DFT results

Ga<sub>2</sub>MgSiSb<sub>4</sub> [#121] was studied in AM05, where its cell volume per atom equals 29.5 Å³ per atom.
Within PBEsol+DMFT, SrFeGe [P4/nmm] (remark: not the ground state) is found to have a max. long-lived d moment (PM state) of 1.249 μ_B, a max. d-shell μ<sub>inst</sub> of 2.060 μ_B and a quasiparticle mass renormalization of 2.435.
SnCrS<sub>2</sub> [#166] was studied in HSE06 (remark: not the ground state), where its magnetic moment per atom equals 0.75 μ_B/atom.
Within HSE06, Zn<sub>3</sub>Pt<sub>3</sub>Zr<sub>2</sub>Hf [#38] is found to have a K<sub>0</sub> of 159 GPa.
Within r2SCAN, TaHfTiGe<sub>6</sub> [#3] is found to have a density ρ of 9.473 g/cm^3, an avg. NN distance r<sub>NN</sub> of 2.676 Å, a lattice parameter a of 4.980 Å, a lattice constant b of 6.852 Å, a lattice constant c of 4.990 Å and a conventional unit cell angle β of 119.8 °.
ScCuHfS4 [Imma] was studied in GAM (remark: doubtful: it includes the strain energy of another functional's geometry), where its ΔE<sub>f</sub> equals -1.07 eV per atom.
Within HSEsol, RbIBr2 [R-3m] is found to have a theoretical minimum direct band gap of 3.209 eV, a hole conductivity effective mass (directional harmonic mean) of 1.213 m_e, a Hill-averaged shear modulus G<sub>H</sub> of 4.09 GPa, an isotropic Young's modulus in the Voigt–Reuss–Hill (VRH) scheme of 10.88 GPa, a second-order elastic constant C<sub>11</sub> of 17.15 GPa and a second-order elastic constant C<sub>12</sub> of 10.12 GPa.
Within BEEF-vdW, Sn2CGe [Fmm2] is found to have a cell volume per atom of 26.7 Å³ per atom.